DFT results

ligand exchange [Cu(H2O)6]²⁺ + C4H4O6²⁻ ⇄ [Cu(C4H4O6)(H2O)3]⁰ + 3 H2O in aqueous medium, ligand, in any protonation state: L-tartrate
functional: r²SCAN-D4/SMD//B3LYP-D4 with 12 explicit outer waters
remark: the same calculation in ωB97M-V/SMD missed its lab check; the method's mean absolute error on like measurements is 1.9 log units
log K for binding at 25 °C: 11.5

low-density non-crystalline InGaZnO4 (mass density 5.24 g/cm³), O atom (bonded to 1 In, 1 Ga and 1 Zn; to 1 In, 1 Ga and 2 Zn without the defect; 2.22 Å from the defect) at an O vacancy holding one H (charge +1; as H on metal; the missing O was bonded to 2 In and 1 Ga; nearest metals In at 2.0 Å, Ga at 2.0 Å, In at 2.1 Å, Ga at 3.0 Å and In at 3.5 Å)
functional: LAK on r²SCAN geometries
remark: such values missed their lab check; a learned potential made the glass; the sign means little, as η is near 1
nuclear quadrupole coupling constant C_Q of ¹⁷O: -3.33 MHz

gaseous AgCl(PH3), name: chloro(phosphine)silver
functional: ωB97M-V//ωB97X-D3(BJ)
Ag 5s character of the added electron's orbital in the geometry-optimised anion: 36 %
H 1s character of the added electron's orbital in the geometry-optimised anion: 20 %
P 3p character of the added electron's orbital in the geometry-optimised anion: 16 %
P 3s character of the added electron's orbital in the geometry-optimised anion: 6 %
Cl 3p character of the added electron's orbital in the geometry-optimised anion: 4 %
added-electron orbital character not attributable to occupied free-atom shells (geometry-optimized anion): 18 %

5-fold site of α-AlF3(01-12), ligand transfer F* + GeCl4 → Cl* + GeFCl3, which hands Cl to a top Al atom (originally bonded to 5 F), periodic surface cell, 1.92 nm² in area
functional: r²SCAN+rVV10
remark: the ligand ends on another atom
Cl-Al distance in the product between the atoms that were meant to bond: 3.80 Å

aqueous ligand exchange reaction [SnF4(OH)2]²⁻ + HF → [SnF5(OH)]²⁻ + H2O
functional: DLPNO-CCSD(T)/CBS//B3LYP-D4 plus ωB97M-V/SMD solvation with no outer waters
remark: not checked against measurements, and ωB97M-V/SMD's mean absolute error on binding constants is 8.1 log units
decimal logarithm of the equilibrium constant K at 25 °C: 8.6

NiAl (Pm-3m), free-standing 3 nm thick (100) film, 21 atomic layers, both faces Al-terminated, 300 K, current along [010]
functional: PBEsol on rescaled r²SCAN geometries
remark: not checked against measurements
ballistic conductance per width G/W at -0.2 eV relative to the Fermi level: 38.7 G₀/nm
ballistic conductance per width G/W at -0.1 eV relative to the Fermi level: 38.5 G₀/nm
ballistic conductance per width G/W at +0.1 eV relative to the Fermi level: 38.8 G₀/nm
ballistic conductance per width G/W at +0.2 eV relative to the Fermi level: 38.4 G₀/nm

vacuum-separated ZrO2 (011) slab containing 8 cation planes and constructed from the non-centrosymmetric orthorhombic structure (space group Pca2_1), bulk P along [001], H2O surface density of 2 per 38 Å² on each of the two faces
functional: r²SCAN+rVV10
remark: not checked against measurements; it may have no barrier to the lower form; only metastable
average cation–OH bond length for 2-fold coordinated OH on the negative polar surface: 2.20 Å
Bader charge averaged over OH species bonded to 2 cations at the surface with negative bound charge: -0.72 e
mean bond distance of H2O with 1 neighboring cation at the surface with negative polarization charge: 2.28 Å
⟨q_Bader⟩ for H2O coordinated by 1 cation on the negative polar face: 0.03 e

amorphous phase of In-Ga-Zn-O with 5:1:3 cation stoichiometry, O atom (neighbours Zn at 2.04 Å (which has 4 O), Zn at 2.05 Å (4 O), In at 2.11 Å (5 O), In at 2.16 Å (5 O); 2.51 Å from the defect) at an O vacancy holding two H (charge 0; as two H on metals; the missing O was bonded to 3 In and 1 Zn; nearest metals In at 2.0 Å, In at 2.5 Å, Zn at 2.5 Å, In at 2.7 Å and In at 2.8 Å)
functional: LAK on r²SCAN geometries
remark: such values missed their lab check; a learned potential made the glass; includes a lasting rearrangement of the glass
nuclear quadrupole coupling constant C_Q of ¹⁷O: 1.92 MHz
asymmetry parameter η of the electric field gradient tensor: 0.23

amorphous ZrO2 capacitor with TiN(001) electrodes and 5.2 excess O atoms per nm², added O atom (bonded to 2 Ti at 1.99 to 2.00 Å and 2 Zr at 2.20 to 2.67 Å; 1.9 Å into the amorphous ZrO2 from the electrode's outer plane) at interstitial O (1.9 Å into the amorphous ZrO2 from the electrode's outer plane) in a stack
functional: r²SCAN
remark: one small model of the interface; includes a wider rearrangement of the stack
ground-state atoms-in-molecules (AIM) charge on O: -1.22 e
electron gain on the core-hole atom in bands within about 1 eV of the Fermi level: -0.01

amorphous phase of In-Ga-Zn-O with 3:1:1 cation stoichiometry, O atom (bonded to 4 In at 2.06 to 2.51 Å), undefected host, quenched structure no. 3
functional: HSE06 on r²SCAN geometries
remark: such values missed their lab check; a learned potential made the glass
nuclear quadrupole coupling constant C_Q of ¹⁷O: 2.85 MHz

aqueous wet-etch step in which two HF together break the Zr-O bond of the ZrO2 model Zr(OH)3-OZr(OH)3, route starting with metal binding of the new group, in 1 M pre-associated etchant with 3 extra explicit solvent waters
functional: LC-ωPBE-D3(BJ)/SMD//B3LYP-D4
remark: this method missed its lab check; the change with temperature is unreliable; the metal has fewer neighbors than in many solids, so may react far more easily than its film; the metal may hold too few waters; ωB97M-V's barriers on metals are below measured ones; forms with a further bridge, which can be much lower, were left out
log10 of the pseudo-first-order Eyring rate constant per bond in s⁻¹ at 80 °C and 1 mol/L preassociated etchant: 5.0

amorphous SiCN:H dielectric whose H atomic fraction is 39% (represented by Si36N22C28H54), reaction Si-N + H2 → Si-H + H-N of one molecule with one Si-N bond, one typical 1.78 Å Si–N bond, bonded neighbours: 3 N and 1 C for the target Si, 3 Si for the outgoing N, whose back-bonds lie at 120° and 125° to the bond
functional: transition-state theory on r²SCAN+rVV10
remark: not checked against measurements; the glass is a bond-switching model; other bonds change too; may be several orders of magnitude too high; the highest of 3 saddles; a higher saddle may lie on the way; no tunnelling or back reaction
log₁₀ of the elementary-step rate constant in s⁻¹ once the molecule has reached the bond, at 25 °C: -28.7
lg r at 25 °C (reaction frequency r per bond in s⁻¹, gas uptake equilibrated at 1 bar): -33.1